Computed values

According to HSE06, half-Heusler NiScSb(110) surface (space group No. 216) (12.8 Å thick film) has a VBM depth below vacuum of 3.95 eV.
According to SevenNet-l3i5 (machine-learned potential), the (100) surface of SrSnS2 (space group P21/m) (4.2 Å film) has a surface energy per unit area of 0.38 J/m².
According to MEAM (force field), the (110) surface of Fe4Pt5 (space group I4/mmm) (17.0 Å film) has a surface energy per unit area of 2.49 J/m².
According to PET-OMAD-S (machine-learned potential), a neutral indium-on-magnesium antisite defect (site 3 of 5) in BiInMg14 (space group No. 123) (32-atom supercell, elemental reference states) has a defect formation enthalpy ΔH_f of -0.01 eV.
According to OFR2, Cu10Pt2PdCo (space group No. 6) (remark: doubtful: it includes the strain energy of another functional's geometry) has an E_form of 0.00 eV/atom.
According to PBEsol, WTa10(001) surface (space group No. 12) (12.3 Å thick film) has a calculated E_gap of 0.00 eV.
According to HSE06, a substitutional boron impurity at the arsenic site (6-fold site) in As2Se3 (space group No. 12) (on 1 of 12 sublattice sites) has a calculated largest energy gap near the Fermi level of 1.191 eV and a calculated energy gap between occupied and unoccupied states of 1.191 eV. Experiment gives undoped As2Se3 (amorphous) an optical gap of 1.76 eV (300 K, liquid quenched).
At the SOGGA level, Ag2ClF2 (space group Fddd) shows a density of states within about 0.4 eV of the Fermi energy of 0.526 states/eV per atom.